{"compound": "CuNb7", "space_group": "R-3m", "method": "r²SCAN", "magnetic moment [μ_B/atom]": 0.00}
{"compound": "ClH2LuO2", "space_group": "Pnma", "method": "r2SCAN+D4", "magnetic moment [μ_B/atom]": 0.00}
{"compound": "palladium thiophosphate (Pd3P2S8)", "space_group": "P-3m1", "method": "r²SCAN", "magnetic moment [μ_B/atom]": 0.00}
{"compound": "HN3O4S5", "space_group": "P1", "method": "r²SCAN", "magnetic moment [μ_B/atom]": 0.00}
{"compound": "B6ScTiW2", "space_group": "I41md", "method": "r²SCAN", "magnetic moment [μ_B/atom]": 0.00}
{"compound": "K2CrCl4F", "space_group": "P4/mmm", "method": "r2SCAN+U", "magnetic moment [μ_B/atom]": 0.00}
{"compound": "Rb2ZnS2", "space_group": "Ibam", "method": "r²SCAN", "magnetic moment [μ_B/atom]": 0.00}
{"compound": "NbSCl3", "space_group": "C2/c", "method": "r2SCAN+rVV10", "magnetic moment [μ_B/atom]": 0.00}
{"compound": "CdI2-type TiBr2", "space_group": "P-3m1", "method": "HSE06+D3", "magnetic moment [μ_B/atom]": 0.00}
{"compound": "Be2HCl3", "space_group": "P-31m", "method": "r2SCAN+rVV10", "magnetic moment [μ_B/atom]": 0.00}
{"compound": "ordered Rb0.5K1.5O", "space_group": "P4/nmm", "method": "r²SCAN", "magnetic moment [μ_B/atom]": 0.00}
{"compound": "Cs2Hg3Te4", "space_group": "P42/mbc", "method": "r2SCAN+rVV10", "magnetic moment [μ_B/atom]": 0.00}
{"compound": "AuTe2Y", "space_group": "P3m1", "method": "r2SCAN+rVV10", "magnetic moment [μ_B/atom]": 0.00}
{"compound": "F6FeNiRb", "space_group": "Pmmm", "method": "r2SCAN+U", "magnetic moment [μ_B/atom]": 0.00}
{"compound": "LaAgSb2", "space_group": "P4/nmm", "method": "r²SCAN", "magnetic moment [μ_B/atom]": 0.00}
{"compound": "PbSiO3", "space_group": "R3m", "method": "r²SCAN", "magnetic moment [μ_B/atom]": 0.00}
{"compound": "Cs3Mo2I9", "space_group": "R3m", "method": "r2SCAN+rVV10", "magnetic moment [μ_B/atom]": 0.43}
{"compound": "Cs3NiO6", "space_group": "P-1", "method": "r2SCAN+U", "magnetic moment [μ_B/atom]": 0.00}
{"compound": "Hf3O12Sc4", "space_group": "R3", "method": "r²SCAN", "magnetic moment [μ_B/atom]": 0.00}
{"compound": "CeReFeB6", "space_group": "Pmmm", "method": "r²SCAN", "magnetic moment [μ_B/atom]": 0.00}
{"compound": "YInF6", "space_group": "R-3", "method": "r²SCAN", "magnetic moment [μ_B/atom]": 0.00}
{"compound": "Rb2HfOF4", "space_group": "P4/mmm", "method": "r2SCAN+rVV10", "magnetic moment [μ_B/atom]": 0.00}
{"compound": "LiCa2Zn", "space_group": "P4/mmm", "method": "r²SCAN", "magnetic moment [μ_B/atom]": 0.00}
{"compound": "Li5Al2Mo3O10", "space_group": "Cmc21", "method": "r2SCAN+U", "magnetic moment [μ_B/atom]": 0.00}
{"compound": "CsF6MgSc", "space_group": "Imma", "method": "r²SCAN", "magnetic moment [μ_B/atom]": 0.00}
{"compound": "SmMgZn2", "space_group": "Fm-3m", "method": "r²SCAN", "remark": "4f moments left out", "magnetic moment [μ_B/atom]": 0.00}
{"compound": "O20Ra7Sr3", "space_group": "Pmmm", "method": "HSE", "magnetic moment [μ_B/atom]": 0.00}
{"compound": "Be2F8NaY", "space_group": "I-4", "method": "HSE", "magnetic moment [μ_B/atom]": 0.00}
{"compound": "Br6Rb2V", "space_group": "I4/mmm", "method": "r2SCAN+U+rVV10", "remark": "the magnetic order is undecided", "magnetic moment [μ_B/atom]": 0.11}
{"compound": "Cl12Cs4InSb", "space_group": "P4/mmm", "method": "r2SCAN+rVV10", "magnetic moment [μ_B/atom]": 0.00}
{"compound": "GaLiO6Tc2", "space_group": "R3", "method": "r2SCAN+rVV10", "magnetic moment [μ_B/atom]": 0.00}
{"compound": "Cl3FSi", "space_group": "Pnma", "method": "r2SCAN+D4", "magnetic moment [μ_B/atom]": 0.00}